First-principles data

At the RPBE level, Pd substitution for Al at the (112)[11̄0] symmetric tilt GB in CuAl₂ (θ phase) (area per solute atom of 0.83 nm²) (remark: not checked against measurements; the fracture surfaces are metastable) shows a Rice-Wang change in cleavage work per impurity atom (negative when embrittling), impurity at its minimum-energy site on either cleaved surface of -0.17 eV.